Simulation summary

formula & case & functional & remark & result \\
\hline
RP Ba$_{4}$Ti$_{3}$O$_{10}$ & (001) film at 0% biaxial strain, space group Fmm2 & PBEsol & not checked against measurements & total-energy difference (strained minus stress-free cell) 0.3 meV per formula unit; ½(σ$_{11}$ + σ$_{22}$) in the film plane (positive when tensile) 0.0 GPa \\
amorphous In-Ga-Zn oxide (In:Ga:Zn = 1:4:1) & O atom (bonded to 1 In and 2 Ga; 2.83 Å from the defect) (the higher in coupling of 2 such) at interstitial H (charge -1; as H on metal; nearest metals Ga at 1.6 Å, Zn at 2.7 Å, Ga at 3.1 Å, Ga at 3.2 Å and Zn at 3.3 Å) & LAK on r2SCAN geometries & such values missed their lab check; a learned potential made the glass; usually not the lowest form at this charge & ¹⁷O quadrupolar coupling constant C_Q 4.28 MHz \\
clean Cu(111) surface & surface Cu atom (bonded to 9 Cu, and to O of the adsorbate; 0.1 Å above the adsorbate-free surface's top heavy atom; one of 2 alike) beside intact adsorbed Si(OMe)4, coverage 1.14 per nm² & PBEsol ΔSCF on r2SCAN+rVV10 geometries & its lab check passed, but had no case like this & Cu 2p3/2 binding energy (referenced to the Fermi level, calibrated to one measured line) 932.45 eV; Cu 2p3/2 binding energy shift relative to the substrate peak -0.36 eV \\
gas-phase ion-pair formation e⁻ + Zr(tBu)(OMe)3 → Zr(OMe)3⁺ + tBu⁻ + e⁻ & - & PBE0-D3(BJ)//ωB97X-D3(BJ) & not checked against measurements & thermodynamic threshold (T = 0 K) 8.58 eV \\
hydroxylated monoclinic HfO2(-111), with 2.3 terminal OH and 2.3 bridging OH per nm² & C atom (bonded to 2 H and 2 C; one of 2 alike) of intact adsorbed BuSH, coverage 0.76 per nm² & HSE06 ΔSCF on r2SCAN+rVV10 geometries & not checked against measurements & core-level C 1s binding-energy shift (relative to C bonded to 2 H and 2 C in gaseous BuSH, the lower in binding energy of 2 such) -0.77 eV \\
dissociation of adsorbed MoO$_{2}$Cl$_{2}$ into adsorbed MoOCl$_{2}$ and O on CH$_{3}$-precovered Mo(321) (7.2 CH$_{3}$ per nm²) & 1.11 nm² cell & r2SCAN+rVV10//rev-vdW-DF2 & the same calculation in rev-vdW-DF2 missed its lab check on clean surfaces' barriers; the layer rearranges into a higher form than its reference, and a lower one may exist; the saddle has no imaginary mode on a rigid slab; the search may have missed a lower arrangement of the layer & activation barrier relative to the adsorbed reactant 0.47 eV \\
an O vacancy near the interface of amorphous HfO2 on monolayer MoS2 & 3.0 Å into the amorphous HfO2 from interface 2, at a site bonded to 4 Hf & HSE06+D3(BJ) & one site in one model & total spin moment in charge state +2 0.00 μB; closest Hf–Hf distance across the vacancy at charge +2 3.39 Å \\
4H-SiC substrate with its polar faces covered by nitrided SiO$_{2}$ & Si atom (bonded to 1 H at 1.74 Å and 4 C at 1.90 to 1.98 Å; bonded to the added H; 3.2 Å into the 4H-SiC from the interface at the Si face (0001) of 4H-SiC) at interstitial H (charge -1; 2.5 Å into the 4H-SiC from the interface at the Si face (0001) of 4H-SiC) in a stack & r2SCAN ΔSCF on HSE06 geometries & atoms' shifts narrowly missed their lab check; one small model of the interface; the frozen core made Si's shifts 12% too large in test molecules & Si 2p chemical shift relative to the same atom in the absence of the defect -0.58 eV \\
dissociation SiH$_{3}$N(CH$_{3}$)$_{2}$* → SiH$_{2}$N(CH$_{3}$)$_{2}$* + H* on the mixed Ru/Si-terminated RuSi(110) surface (CsCl structure) precovered with 6.2 CO per nm² & 0.97 nm² cell & optB88-vdW//rev-vdW-DF2 & the same calculation in rev-vdW-DF2 missed its lab check on clean surfaces' barriers; the surface itself rearranges; an adsorbed state may be short-lived & activation barrier relative to the adsorbed reactant 0.61 eV \\
aqueous oxidation of the Si-Sb bond of Si(OH)3-SbH2 (a cluster model of antimony-doped silicon) by peracetic acid & 3 further explicit waters, etchant at 1 mol/L, one-step oxidation & LC-ωPBE-D3(BJ)/SMD//B3LYP-D4 & this method missed its lab check; the change with temperature is unreliable & log10 of the per-bond transition state theory rate in s⁻¹ at 80 °C in 1 M etchant -0.3 \\
β-gallium(III) oxide & Re$_\text{Ga}$ center, charge +2, spin 1, on the Ga site with 6 O at a mean 2.00 Å, about C1 symmetry, nucleus: Ga with 4 O at 1.81 to 1.90 Å, 3.42 Å from the atom with the most spin & r2SCAN on HSE06 geometries & the isotropic part lacks core polarization; in a test radical the isotropic part was over 25% off the all-electron value & Fermi contact term for ⁶⁹Ga 22.8 MHz; b(⁶⁹Ga) (axial hf term, A∥ = a + 2b) 1.78 MHz \\
dimerized silicon (100)-(2×1) with one Si–H bond per dimer atom & reaction Si-H* + Ta(NMe2)5 → Si-NMe2* + TaH(NMe2)4 (ligand's swap with surface hydrogen), 1.18 nm² cell & r2SCAN+rVV10 & so low a frequency is only rough & saddle-point imaginary-mode frequency (lower bound) 98 cm-1 \\